Formula, Case, Method, Remark, Mean ICOHP for Cl-Sn pairs where the added Cl binds to 1 Sn [eV], Mean Cl-Sn bond order (ICOBI) for added Cl bonded to 1 Sn
"hydroxylated rutile SnO2(110), with 4.7 terminal OH and 4.7 bridging OH per nm², after replacing 7.0 OH per nm² by Cl", 1.29 nm² cell, r2SCAN+rVV10, from a provisional projection; sensitive to the slab's thickness, -5.45, 0.73